| Compound | Space group | Case | Theory | Electron affinity [eV] |
|---|---|---|---|---|
| Rb₂YScS₄ | P3̄m1 | (112̄0) surface, 3.9 Å slab | BEEF-vdW | 2.51 |